Calculated properties

With GGA-PBEsol, we obtain for a (110)-oriented slab of GaOSc3 (~13 Å thick, indexed on the ordered crystal's axes, outermost Sc replaced by Bi) a work function of 4.11 eV.

With GGA-PBEsol, we obtain for the (11-20) surface plane of NiPt3 in R-3m (4.1 Å thick film) a work function of 5.15 eV.

With MS-B86bl, we obtain for a (11-20)-oriented slab of Ag5Al (~9 Å thick ({110} of the parent cubic lattice), outermost Ag replaced by Au) a work function of 4.67 eV.

Calculations on the (010) surface plane of Mo4V in C2/m (6.6 Å thick film) with HSE yield a work function of 4.77 eV.

With r²SCAN, we obtain for the (010) surface of Co4Ni in Immm (5.2 Å film) a work function of 4.52 eV.

With r²SCAN, we obtain for the (11-20) surface plane of Mo4NbRu2Ti in R-3m (6.6 Å thick film) a work function of 4.59 eV.

With r²SCAN, we obtain for the (101) surface plane of AgAu4Mn in P4/mmm (12.5 Å thick film) (remark: not the ground state) a work function of 4.72 eV.

Calculations on the (101) surface of NbAu2Zn3 in P4/mmm (5.5 Å film) with WC yield a work function of 4.31 eV.

Calculations on a (10-10)-oriented slab of Ca2RhZn3 (~9 Å thick, indexed on the ordered crystal's axes, outermost Ca replaced by Sr) with HSE yield a work function of 2.30 eV.

With r²SCAN, we obtain for a (100)-oriented slab of CuIr2Nb (thickness ≈ 8 Å, indexed as {110} in the underlying tetragonal cell, Zn substituted for the outermost Cu) a work function of 4.69 eV.

Calculations on the (11-20) surface plane of AlGa2Pd2 in P-3m1 (8.4 Å thick film) with r²SCAN yield a work function of 4.74 eV.

With HSE12s, we obtain for the (110) surface plane of GeHfRu2 in Fm-3m (6.6 Å thick film) a work function of 4.14 eV.

With r²SCAN, we obtain for the (110) surface of VS in Pnma (4.1 Å film) a work function of 4.33 eV.

Calculations on the (100) surface plane of Al3BaZn in I-4m2 (8.9 Å thick film) with r2SCAN+SOC yield a work function of 3.50 eV.

With GGA-PBEsol, we obtain for the (101) surface of RhPd4Zn5 in P4/mmm (11.9 Å film) a work function of 4.36 eV.

With r²SCAN, we obtain for the (100) surface plane of CoGe3La in I4mm (8.6 Å thick film) a work function of 4.02 eV.

Calculations on the (11-20) surface plane of Cr4V3 in R3m (4.0 Å thick film) with HISS yield a work function of 4.65 eV.

Calculations on the (101) surface plane of InRu4Sc5 in P4/mmm (9.4 Å thick film) with GGA-PBEsol yield a work function of 3.67 eV.

With r2SCAN+SOC, we obtain for the (10-10) surface plane of AsMgRu in P-62m (11.6 Å thick film) a work function of 4.20 eV.

With r2SCAN+rVV10, we obtain for the (10-11) surface plane of Co2Ni2Pd in R-3m (8.8 Å thick film) a work function of 4.64 eV.

With vdW-DF, we obtain for the (010) surface of YSc5P6 in C2/m (16.9 Å film) a work function of 4.08 eV.

Calculations on the (010) surface plane of Ge2MoSi2W in Amm2 (6.9 Å thick film) with DFT-LDA yield a work function of 4.59 eV.

With r2SCAN+SOC, we obtain for the (100) surface plane of P3Tc2 in C2/m (15.3 Å thick film) a work function of 5.23 eV.

With r2SCAN+rVV10, we obtain for the (100) surface plane of Au2InSb in Pmmn (4.4 Å thick film) a work function of 4.45 eV.